First-principles data

A Ti atom (in C2H8NOTi; bonded to O and N, and to 2 O of the surface) of the adsorbed product of the step (O)2Ti(NMe2)2* + H2O → (O)2Ti(NMe2)(OH)* + HNMe2 (earlier: Ti(NMe2)4 binds at O-H and loses NMe2 as HNMe2, then the grafted group loses NMe2 as HNMe2 to another O-H) on surface-hydroxylated anatase TiO₂(001) (4.7 OH_t/nm²) (coverage 0.78 per nm²) was studied in r2SCAN+rVV10 (remark: the real surface's full reconstruction is left out; one NMe2 had taken a further hydrogen beforehand, which the equation doesn't show; the product may have lower forms), where its Ti–O bond length equals 1.80 Å, its Ti–N bond length equals 2.09 Å, its shortest Ti–O bond length to the surface equals 1.74 Å, its longest Ti–O bond length to the surface equals 1.76 Å and its Δz above the uppermost heavy atom of the adsorbate-free surface equals 1.0 Å.